monoclinic HfO2 [P21/c], Rh on Hf's site, charge +2, spin 3/2, about C1 symmetry, nucleus: O with 1 Rh at 1.90 Å and 2 Hf at 2.11 to 2.17 Å, 1.9 Å from the atom with the most spin by hybrid DFT (HSE06) (remark: a lower, rearranged state exists) => isotropic ¹⁷O hyperfine coupling a -4.54 MHz, axial ¹⁷O hyperfine coupling b (A∥ = a + 2b) -8.67 MHz, quadrupole coupling eQVzz/h of ¹⁷O -6.31 MHz, field-gradient asymmetry η 0.40, net spin on the atom (in its Voronoi cell) 0.142 electrons, net s spin on the atom (in its PAW sphere) 0.003 electrons